With r2SCAN on r2SCAN+rVV10 geometries, we obtain for a Si atom (in Cl2Si; bonded to 2 Cl, and to C and Si of the surface) of reacted SiCl2 (turned into CH3Cl2Si (with CH3 from the slab, on Si)) on α-cristobalite SiO2 (101) with a trimethylsiloxy grafting density of 2.4 nm⁻² and a surface OH density of 2.4 nm⁻² (coverage 0.61 per nm²) (remark: one of several forms of this termination; other products may be lower) a ground-state Bader charge of Si of 1.87 e, a final-state Bader charge of Si, including the core-hole charge of 1.16 e and an adsorbate Bader electron gain in the core-hole state (overstates charge transfer) of 1.03. Calculations on a Si atom (in a molecule with no bond to the surface; bonded to 2 H and 2 N) of intact adsorbed SiH2(NHtBu)2 on (0001) surface of β-Si3N4 with NH2 and NH coverages of 6.0 and 6.0 nm⁻² (coverage 0.67 per nm²) with r2SCAN on r2SCAN+rVV10 geometries yield a ground-state Bader charge of Si of 2.88 e, a final-state Bader charge of Si, including the core-hole charge of 2.46 e and an adsorbate Bader electron gain in the core-hole state (overstates charge transfer) of 0.08.